{"compound": "Ir(111)-(2×2) with 0.25 ML of O in fcc sites", "system": "S atom (bonded to 2 O, and to O of the surface) of intact adsorbed SO2, at a coverage of 0.98/nm²", "method": "r²SCAN ΔSCF on r²SCAN+rVV10 geometries", "remark": "a bond of the surface opens", "S 2p3/2 binding energy (referenced to the Fermi level, calibrated to one measured line) [eV]": 165.61}
{"compound": "surface of dried amorphous SiO2, with exposed Si atoms under strain and 1.4 free OH per square nanometre", "system": "S atom (bonded to 3 O and C) of intact adsorbed MeSO3H, at a coverage of 0.69/nm²", "method": "HSE06 ΔSCF on r²SCAN+rVV10 geometries", "remark": "its lab check passed, but had no case like this; one small patch, and a learned potential made the glass; the surface is metastable, as it has a lower form; at best metastable, as a reacted form is lower", "S 2p3/2 binding energy (referenced to the vacuum level of the adsorbate-free surface, calibrated to one measured line) [eV]": 175.99}
{"compound": "NiAl(110) (clean surface)", "system": "S atom (bonded to 2 C, and to Ni of the surface) of intact adsorbed thiophene, at a coverage of 1.08/nm²", "method": "RPBE ΔSCF on r²SCAN+rVV10 geometries", "remark": "its lab check passed, but had no case like this", "S 2p3/2 binding energy (referenced to the Fermi level, calibrated to one measured line) [eV]": 163.19}
{"compound": "bare Mo(110)", "system": "S atom (bonded to 2 C, and to Mo of the surface) of intact adsorbed thiophene, coverage 0.89 per nm²", "method": "PBEsol ΔSCF on r²SCAN+rVV10 geometries", "remark": "its lab check passed, but had no case like this; at best metastable, as a reacted form is lower", "S 2p3/2 binding energy (referenced to the Fermi level, calibrated to one measured line) [eV]": 163.25}
{"compound": "Ru(0001) (clean surface)", "system": "S atom (bonded to 3 O and C) of intact adsorbed MeSO3H, at a coverage of 0.99/nm²", "method": "r²SCAN ΔSCF on r²SCAN+rVV10 geometries", "remark": "its lab check passed, but had no case like this; at best metastable, as a reacted form is lower", "S 2p3/2 binding energy (referenced to the Fermi level, calibrated to one measured line) [eV]": 169.27}
{"compound": "Ge(100)-(2×1):H,SH with one of each on every dimer and all SH along the same edge of the row", "system": "surface S atom (bonded to H and Ge; 0.1 Å below the surface's top heavy atom; one of 4 alike)", "method": "r²SCAN ΔSCF on r²SCAN+rVV10 geometries", "remark": "its lab check passed, but had no case like this", "binding energy E_b of the sulfur 2p3/2 level with respect to the vacuum level on a scale anchored to one measured peak [eV]": 167.14}
{"compound": "bare CoSi2(111), ending in a Si-Co-Si trilayer", "system": "S atom (in SH; bonded to H, and to Si and Co of the surface) of reacted H2S (split into SH (on Co and Si) and H (on Co)), coverage 0.91 per nm²", "method": "PBEsol ΔSCF on r²SCAN+rVV10 geometries", "remark": "its lab check passed, but had no case like this; other products may be lower", "S 2p3/2 binding energy (referenced to the Fermi level, calibrated to one measured line) [eV]": 162.63}
{"compound": "bare RuAl(110)", "system": "S atom (bonded to H and C, and to 2 Ru of the surface) of intact adsorbed BuSH, coverage 1.00 per nm²", "method": "r²SCAN ΔSCF on r²SCAN+rVV10 geometries", "remark": "its lab check passed, but had no case like this; at best metastable, as a reacted form is lower", "S 2p3/2 binding energy (referenced to the Fermi level, calibrated to one measured line) [eV]": 164.13}
{"compound": "bare TiN(100)", "system": "S atom (bonded to 3 O and C) of intact adsorbed MeSO3H, coverage 0.86 per nm²", "method": "PBEsol ΔSCF on r²SCAN+rVV10 geometries", "remark": "its lab check passed, but had no case like this; at best metastable, as a reacted form is lower", "S 2p3/2 binding energy (referenced to the Fermi level, calibrated to one measured line) [eV]": 169.36}
{"compound": "Al2O3 (amorphous, 7.2 surface OH per nm²)", "system": "S atom (bonded to 3 O and C) of intact adsorbed MeSO3H, at a coverage of 0.90/nm²", "method": "HSE06 ΔSCF on r²SCAN+rVV10 geometries", "remark": "its lab check passed, but had no case like this; one small patch, and a learned potential made the glass; the surface is metastable, as it has a lower form; at best metastable, as a reacted form is lower", "S 2p3/2 binding energy (referenced to the vacuum level of the adsorbate-free surface, calibrated to one measured line) [eV]": 174.57}
{"compound": "fluorinated monoclinic HfO2(-111), with 18.3 F per nm²", "system": "S atom (bonded to H and C, and to Hf of the surface) of intact adsorbed EtSH, coverage 0.76 per nm²", "method": "r²SCAN ΔSCF on r²SCAN+rVV10 geometries", "remark": "its lab check passed, but had no case like this; the surface is metastable, as it has a lower form; a bond of the surface opens", "S 2p3/2 binding energy (referenced to the vacuum level of the adsorbate-free surface, calibrated to one measured line) [eV]": 169.81}
{"compound": "hydroxylated monoclinic ZrO2(-111), with 4.5 bridging OH per nm²", "system": "S atom (in C2H5S; bonded to C, and to 2 Zr of the surface) of the adsorbed product of the step OH* + EtSH → SEt* + H2O, coverage 0.75 per nm²", "method": "PBEsol ΔSCF on r²SCAN+rVV10 geometries", "remark": "its lab check passed, but had no case like this; the product may have lower forms", "S 2p3/2 binding energy (referenced to the vacuum level of the adsorbate-free surface, calibrated to one measured line) [eV]": 166.16}